compound & space group & system & method & remark & substitution energy [eV] \\
\hline
CaHBr2 & P-1 & iodine on the bromine site (IBr) (site 2 of 2), substitution level 1/16 & BEEF-vdW & doubtful: it includes the strain energy of another functional's geometry & 0.7 \\
CrCu4Se4 & I-42m & tungsten on the chromium site (WCr), substitution level 1/4 & vdW-DF-C09 & doubtful: it includes the strain energy of another functional's geometry & 1.2 \\
Ni3Ir & P4/mmm & platinum on the iridium site (PtIr), substitution level 1/8 & r²SCAN+rVV10 & - & -0.3 \\
Al3Ga5P8 & Cm & nitrogen on the phosphorus site (NP) (site 4 of 8), substitution level 1/16 & PET-OMat-S (machine-learned potential) & - & 0.7 \\
CoYC & P4_2/mmc & oxygen on the carbon site (OC), substitution level 1/8 & rMS-RPBEl & doubtful: it includes the strain energy of another functional's geometry & -3.6 \\
rhombohedral BTO & - & cadmium on the titanium site (CdTi), substitution level 1/7 & DFT-HSE06 & doubtful: it includes the strain energy of another functional's geometry & 11.2 \\
K2Cu2GeS4 & P2/c & Ca substituting for K (site 2 of 2), 1 in 8 & DFT-HSE06 & doubtful: it includes the strain energy of another functional's geometry & 0.5 \\
SnGa2MgN4 & I-42m & vanadium on the tin site, substitution level 1/4 & DFT-PBEsol & - & -1.6 \\